Simulation summary

[r²SCAN] triclinic InSb2Se [P-1]: mean atomic volume = 34.8 Å^3/atom
[GGA-PBEsol] hexagonal KCuTe(11-20) [P63/mmc], film 4.4 angstroms in thickness: CBM depth below vacuum = 2.02 eV
[r²SCAN] trigonal Rh7Ni2 [P-31m]: calculated energy gap = 0.00 eV
[GGA-PBEsol] Pt4NiCu5 [C2/m] (remark: without LO-TO splitting): ω_max(Γ) = 244 cm^-1
[HISS+SOC] orthorhombic NaSr3Sb2H(010) [Immm], film 12.2 angstroms in thickness: calculated energy gap = 0.54 eV
[GGA-PBEsol] Ba2Ir2BGe2 [C2/m]: DOS near EF (about ±0.2 eV) = 0.389 states/eV per atom, modulus of rigidity (Hill average) = 31.26 GPa, Young's modulus E in the Hill approximation = 80.47 GPa, νH = 0.287, polycrystalline P-wave velocity = 3.499 km/s, transverse wave speed cT in a polycrystalline solid = 1.912 km/s
[HSE06+D3] monoclinic LiYI4 [P2/m], isolated sheet, 1L: calculated energy gap = 3.28 eV
[SevenNet-0 (machine-learned potential)] TaTi2Nb12 [I4/m]: elastic stiffness coefficient c44 = 3.51 GPa, highest zone-center phonon frequency of the computed cell = 158.7 cm^-1, energy relative to the composition-weighted average of TiNb4 and TaNb4 in their I4/m forms = 2.175 meV/atom, νH = 0.476, polycrystalline P-wave velocity = 4.549 km/s, transverse wave speed cT in a polycrystalline solid = 0.973 km/s
[BEEF-vdW] orthorhombic La2Ni3IrGe4 [Cmm2]: DOS near EF (about ±0.4 eV) = 0.689 states/eV per atom
[GGA-PBEsol] Rh2Ni3, (0001) film, about 10 Å thick ({111} on the underlying cubic axes), with Cu for the outermost Ni: DOS near EF (about ±0.2 eV) = 1.269 states/eV per atom, spin polarisation of the electronic states near the Fermi level = -19.20 %, largest local spin magnetic moment μ_spin = 0.757 μB
[r²SCAN] tetragonal PtAuAl4 [P4/mmm], substitutional Cd on the Al site, site fraction 1/16: DOS near EF (about ±0.4 eV) = 0.345 states/eV per atom
[PET-OMat-S (machine-learned potential)] triclinic AgMnInTe3 [P1], neutral Ag-on-Mn antisite defect, 36-site supercell, all Δμ = 0 relative to the elemental phases: defect formation enthalpy ΔHf = 0.05 eV